Formula; Symmetry; System; Theory; Remark; Result
SiO2/GaN structure with polar interfaces; -; "Ga atom (bonded to 4 N at 1.94 to 1.97 Å; 3.4 Å from the defect's centre; 3.9 Å into the GaN from the interface at the N face (000-1) of GaN) at interstitial H (charge +1; 5.2 Å into the GaN from the interface at the N face (000-1) of GaN) in a stack"; HSE06 ΔSCF; "atoms' shifts narrowly missed their lab check; one small model of the interface"; change in the same atom's Ga 2p binding energy on introducing the defect 0.32 eV
layer of atomic H on the stepped Ir(211) surface; -; 9.6 × 10¹⁴ H atoms/cm²; RPBE on rescaled rev-vdW-DF2 geometries; the same calculation in rev-vdW-DF2 missed its lab check on pure metals; mean adsorption energy per H atom (H taken from gaseous ½ H2, negative if exothermic) -0.52 eV
Si3N4 (amorphous, surface F: 4.3 nm⁻², surface NH: 4.3 nm⁻²); -; "etch step (*N)SiF3 + HF(g) + HF(g) → *NH + HF(g) + SiF4(g) (HF breaking the last Si-N back bond, with a second HF as the proton's relay; once the site has reacted with 2 HF), at the Si atom initially coordinated to three F at 1.57, 1.57 and 1.58 Å and one N at 1.68 Å, breaking the 1.68 Å bond, 1.16 nm² supercell"; RPBE//r2SCAN+rVV10; "not checked against measurements; a lower adsorbed state, with the proton already passed, may exist; one patch of a glass that a learned potential made; one site of one small amorphous model; the reference surface relaxed to a lower form; the surface is metastable, as it has a lower form"; co-adsorption energy of the two reactant molecules (negative if bound) -0.35 eV
a-InGaZnO (In:Ga:Zn = 1:3:6); -; "Ga atom (with a share of the trapped electrons; neighbours O at 1.85, 1.94 and 1.97 Å; nearest metal Ga at 2.58 Å; 1.32 Å from the defect) at an O vacancy (charge 0; the missing O was bonded to 2 Ga and 1 Zn; nearest metals Ga at 1.3 Å, Ga at 1.3 Å, Zn at 3.0 Å, Zn at 3.0 Å and Zn at 3.5 Å)"; LAK on r2SCAN geometries; "such values missed their lab check; a learned potential made the glass; includes a lasting rearrangement of the glass; the sign means little, as η is near 1"; "C_Q (e²qQ/h) of ⁷¹Ga -23.0 MHz; asymmetry parameter η of the electric field gradient tensor 0.98"
TiHBr3 adsorbed on Al-terminated γ-TiAl(110); -; -; rev-vdW-DF2; this method missed its lab check; formation energy w.r.t. Ti(s) + HBr(g) + H2(g) -6.09 eV
amorphous InGaZnO4 of low density (4.75 g/cm³); -; O atom (neighbours Zn at 1.90 Å (which has 4 O), Zn at 1.93 Å (4 O), In at 2.08 Å (4 O)), defect-free, quenched sample 3, 1 eV broadening, energy scale calibrated to ZnO's measured peak; LAK with a full core hole on r2SCAN geometries; "not checked against measurements; a learned potential made the glass"; "O K-edge absorption cross section at the 1st of 3 peaks 0.92 Mb; oxygen K-edge photoabsorption cross section at peak 2 of 3 0.40 Mb; O K-edge NEXAFS cross section at the 3rd of 3 maxima 0.52 Mb"
amorphous WO3 with 4.1 OH per nm² (a model of tungsten's native oxide); -; "reaction O-[C3H9Si]* + MoCl5 → O-MoCl4* + [C3H9Si]Cl at a full inhibitor layer of (dimethylamino)trimethylsilane (bound by SiMe3(NMe2) + H* → SiC3H9* + C2H7N; 2.7 per nm²), less one molecule per cell,, 1.46 nm² cell"; rev-vdW-DF2//r2SCAN+rVV10; "not checked against measurements; one patch of a glass that a learned potential made"; ΔE_r for forming the adsorbed products from the non-interacting reactants 0.24 eV
a-InGaZnO (In:Ga:Zn = 5:1:3); -; "Zn atom (neighbours O at 1.93, 1.97, 2.01 and 2.02 Å; nearest metal In at 3.05 Å; 2.17 Å from the defect) at interstitial H (charge +1; as a hydroxyl; nearest metals Zn at 2.2 Å, Ga at 2.5 Å, In at 2.7 Å, In at 2.7 Å and In at 2.7 Å)"; r2SCAN; "such values missed their lab check; a learned potential made the glass; the structure isn't a minimum in HSE06"; "C_Q (e²qQ/h) of ⁶⁷Zn -18.5 MHz; asymmetry parameter η of the electric field gradient tensor 0.39"
Re(0001) substrate with a pseudomorphic Co coating; -; 3 ML coverage; r2SCAN+rVV10; -; "work function 4.38 eV; min. distance, first deposited layer to substrate rhenium atoms 2.62 angstrom; net atomic charge from Bader analysis, per first-layer atom 0.01 e; surface-layer spin moment per atom, magnitude, from Hirshfeld analysis 2.05 μ_B; E_d − E_F of the surface layer -1.92 eV"
interstitial H atom close to the interface between Al2O3 and 4H-SiC(0001); -; 2.0 Å into the amorphous Al2O3 from interface 1, the Si face, (0001), of 4H-SiC against Al2O3, bonded to 1 O at charge +1, bonded to 2 Al at charge -1; HISS; "one site in one model; shallow levels aren't counted"; "favored charge state with the Fermi energy at the 4H-SiC VBM 1 e; equilibrium charge state at E_F = E_C in 4H-SiC -1 e"
Zr(NMe2)4 adsorbed on amorphous SiO2 with 4.1 OH per nm²; -; coverage 0.69 per nm², reacted: ZrC8H26N4 (with H2 from the surface, on O); r2SCAN+rVV10; "this method missed its lab check; one small patch, and a learned potential made the glass; the surface is metastable, as it has a lower form; other products may be lower"; reactive chemisorption energy, gas-phase reference (negative = exothermic) -3.61 eV
O-site vacancy near the SiO2 (nitrided)/SiC (4H, polar faces) interface; -; 0.9 Å into the amorphous SiO2 from interface 1, the Si face, (0001), of 4H-SiC against nitrided SiO2; HISS; "one site in one model; the same calculation in HSE06 missed its lab check"; trap energy E_T − E_V for the +2/0 transition, with E_V of 4H-SiC 0.57 eV
Pca2_1 Hf0.5Zr0.5O2 (011) slab in vacuum (8 cation layers); -; both faces modified, each with 3 × (2 F replacing one O) per 37 Å² cell, Hf and Zr occupying alternate planes, polar along c; r2SCAN+rVV10; not checked against measurements; "bulk-normalized polar displacement at the slab center (component along the bulk polarization) 73 %; modulus of the in-plane polar displacement u_IP (cations relative to anions, slab centre) 0.196 angstrom; out-of-plane cation displacement relative to the anions at the slab centre (towards the positive face) 0.105 angstrom"
the reaction Ni(acac)2* + H* → Ni(acac)* + Hacac* on Ni/Si-terminated NiSi(111); -; Hacac: acetylacetone (enol), acac: acetylacetonate; r2SCAN+rVV10//rev-vdW-DF2; "this method puts whole depositions too far uphill; an adsorbed state has a lower form, perhaps behind a barrier"; reaction energy with each species adsorbed separately -1.61 eV
a-InGaZnO (In:Ga:Zn = 2:2:1); -; "O atom (of a hydroxyl; neighbours In at 2.09 Å (which has 5 O), In at 2.28 Å (6 O); H at 0.977 Å; 0.98 Å from the defect) at interstitial H (charge +1; as a hydroxyl; nearest metals In at 2.4 Å, In at 2.6 Å, Ga at 2.7 Å, In at 3.1 Å and In at 3.3 Å)"; HSE06 ΔSCF on r2SCAN geometries; "a learned potential made the glass; includes a lasting rearrangement of the glass; without the cell's charged background, about 0.2 eV higher per unit of positive charge"; O 1s BE shift vs. mean O BE of the defect-free film 1.00 eV
yttrium adatom on a (010)-oriented, Y-terminated surface of CrB-structure YSi; -; most stable bulk-truncated termination; r2SCAN + transition-state theory with r2SCAN vibrations; "this method missed its lab check on pure metals' adatoms; uses lower magnetic states in which it wasn't relaxed; this ideal face wouldn't be stable in equilibrium"; "log10 of the defect diffusion coefficient along [001] in cm²/s at 300 °C -7.2; log10 of the mass-transfer surface diffusivity δ_s·D_s in cm^3/s along [001] at 100 °C, stoichiometric composition -49.9; log10 of the mass-transfer surface diffusivity δ_s·D_s in cm^3/s along [001] at 300 °C, stoichiometric composition -35.7; log10 of the mass-transfer surface diffusivity δ_s·D_s in cm^3/s along [001] at 400 °C, stoichiometric composition -31.8"
an isolated pair of neutral Co and Nb atoms; -; lowest electronic state found, spin-unrestricted; scalar-relativistic LDA; unlike r2SCAN's; "difference between the numbers of majority- and minority-spin electrons at 1.1 Å 2; difference between the numbers of majority- and minority-spin electrons at 1.2 Å 2"
bare (110)-oriented tungsten surface; -; "surface W atom (bonded to H and 10 W, and to C and Si of the adsorbate; 0.1 Å above the adsorbate-free surface's top heavy atom) beside reacted SiMe3(NHSiMe3) (split into C5H16NSi2 (on W) and CH3 (on W)), adsorption density 0.88 nm⁻²"; r2SCAN on r2SCAN+rVV10 geometries; other products may be lower; "W Bader charge (ground state) 0.12 e; Bader charge of W with the core hole (hole charge included) -0.49 e"
rutile SnO2; P42/mnm; F on O's site next to In on Sn's site, charge 0, atom: F with 2 Sn at 2.15 to 2.16 Å, 1 In at 2.29 Å and 1 O at 2.67 Å, part of the defect; HSE06 ΔSCF on r2SCAN geometries; such values missed their lab check, which had only other elements; F 1s BE shift referenced to the fluorine-on-oxygen defect with charge +1 -0.57 eV
OSiO adsorbed on the Si-terminated TaSi2(10-12) surface; -; -; RPBE//rev-vdW-DF2; the same calculation in rev-vdW-DF2 missed its lab check; E_form (ref. H2O(g), SiH4(g), H2(g)) -1.43 eV
dimolybdenum nitride; I4_1/amd; vacancy-assisted gold migration, substitutional on the Mo site, paired with V_Mo; r2SCAN; "not checked against measurements; the host's order may not be its lowest; the perfect host can distort, which makes this less sure; may not be converged with the cell's size"; E_b(solute–vacancy), with E_b > 0 for attraction 0.72 eV
dissociative electron capture by gaseous NbO(NH2)2 to give Nb(NH2)2 + O⁻; -; -; ωB97M-V//ωB97X-D3(BJ); not checked against measurements; thermochemical threshold at 0 K 6.26 eV
amorphous HfO2 surface with an OH density of 6.7 nm⁻²; -; reaction PCl3 → PCl2* + Cl*, 1.19 nm² surface unit cell; rev-vdW-DF2//r2SCAN+rVV10; "not checked against measurements; one patch of a glass that a learned potential made; other bonds change too"; ΔE_r for forming the adsorbed products from the non-interacting reactants -1.75 eV
monoclinic zirconia; P2_1/c; nitrogen on the oxygen site, charge +2, spin 1/2, on the O site with 3 Zr at a mean 2.09 Å, about C1 symmetry, nucleus: Zr with 6 O at 2.06 to 2.27 Å and 1 N at 2.26 Å, 2.26 Å from the atom with the most spin; HSE06; "the isotropic part is numerically unsure by about 3 MHz; the isotropic part lacks core polarization"; "⁹¹Zr hyperfine interaction tensor eigenvalue closest to zero 7.90 MHz; zirconium-91 principal hyperfine coupling (intermediate in magnitude) 8.73 MHz; largest-magnitude principal value of the ⁹¹Zr hyperfine tensor 10.4 MHz"
HBr(ads) → Br(ads) + H(ads) on Mo(110) with 3.6 Br atoms per nm² preadsorbed; -; 1.12 nm² surface supercell; optB88-vdW//rev-vdW-DF2; not checked against measurements; reaction energy with each species adsorbed separately -2.32 eV
gas-phase dissociation ZrCl(OMe)2⁺ → Zr(OMe)2 + Cl⁺; -; -; ωB97M-V//ωB97X-D3(BJ); "not checked against measurements; a ground state's spin is unsure; spin-contaminated"; D(0 K) 11.94 eV
otherwise H-covered Si(001)-2×1; -; "reaction SiH2* → Si* + H2(g) (elimination from an adsorbed fragment; the group's H leaves with one of its own H atoms) bridging neighbouring atoms of two dimers in one row (Si and Si), 2.36 nm² cell"; transition-state theory on HSE06-D3(BJ)//r2SCAN+rVV10; not checked against measurements; "log10 of the rate constant in s⁻¹ at 400 °C -0.8; log10 of the rate constant in s⁻¹ at 600 °C 2.5; log10 of the rate constant in s⁻¹ at 800 °C 4.6; log10 of the rate constant in s⁻¹ at 1000 °C 6.1"
polar orthorhombic Hf0.5Zr0.5O2 (space group 29) with cation-site Sr at 6.25% and compensating O vacancies on 3.12% of the O sublattice; -; (001) epitaxial film, -2% biaxial strain, alloy modeled by one Hf15Zr15Sr2O62 SQS; r2SCAN; not checked against measurements; "average clamped static dielectric constant 22.4; static relative permittivity ε_r along the film normal at constant strain 25.5; mean electronic dielectric constant 4.77; static relative permittivity ε_r along the long axis a at constant strain 19.8; static relative permittivity ε_r along the b axis at constant strain 21.8; polar-axis (c) static dielectric constant, strain-clamped 25.5"
amorphous Al2O3 with 7.2 OH per nm²; -; reaction AsH3 → AsH2* + H* (with the H going to the surface's O), 1.11 nm² cell, gas at 10 Pa; transition-state theory on r2SCAN+rVV10; "this method missed its lab check on sticking probabilities; a lower path may exist; one patch of a glass that a learned potential made; the slab has a lower form"; "Arrhenius parameter E_a for the rate constant from the adsorbed state at 250 °C 1.21 eV; log10 of the pre-exponential factor for the reaction from the adsorbed state in s⁻¹ at 250 °C 12.6; log10 of the rate constant from the adsorbed state in s⁻¹ at 250 °C 0.9; log10(k_−1/s⁻¹) for the reverse step at 250 °C 5.6; log10 of the gross forward rate per site in s⁻¹ at 250 °C, not corrected for the reverse reaction -7.0"
the gas-phase ion-pair formation e⁻ + MgBr(OH) → Mg(OH)⁺ + Br⁻ + e⁻; -; -; ωB97M-V//ωB97X-D3(BJ); not checked against measurements; thermochemical threshold at 0 K 8.28 eV
CHCC* → CH* + C2* on O-precovered, Si-terminated CoSi2(111) (8.1 O/nm²); -; 1.12 nm² surface supercell; harmonic transition-state theory on rev-vdW-DF2; "this method missed its lab check on clean surfaces' barriers; the surface itself rearranges; the layer rearranges into a lower form than its reference; an adsorbed state may be short-lived; the layer has a lower arrangement that the search missed; the barrier may be too high, as the path starts above the reactants' lowest state; counts from the reactant's rearranged layer; the top may be too high, as its layer is in a higher form than the reactant's; the search may have missed a lower arrangement of the layer; may include a further rebuilding of the surface"; "log₁₀ of the forward rate constant k_f (s⁻¹) at 200 °C -7.7; log₁₀ of the forward rate constant k_f (s⁻¹) at 300 °C -4.1; log₁₀ of the forward rate constant k_f (s⁻¹) at 400 °C -1.6; log10 of the reverse rate constant in s⁻¹ at 300 °C, per site at unit coverages 7.7"
otherwise clean Si(001)-2×1, with its top layer of Ge; -; "reaction SnH2* → Sn* + H2(g) (elimination from an adsorbed fragment; the group's H leaves with one of its own H atoms) bridging neighbouring atoms of two dimers in one row (Ge and Ge), 2.36 nm² cell"; rev-vdW-DF2//r2SCAN+rVV10; "not checked against measurements; the initial surface has a lower form; the surface rearranged as it relaxed"; "overall reaction energy, products separated -0.43 eV; ΔE(ads. products), pre-desorption reaction energy -0.51 eV"